Simulation summary

formula; space group; functional; computed electronic band gap [eV]
Sr₂ZrO₄; P4₂/ncm; r²SCAN; 3.90
HgZn₃Se₄; P4̄3m; HSE06 with spin-orbit coupling; 1.52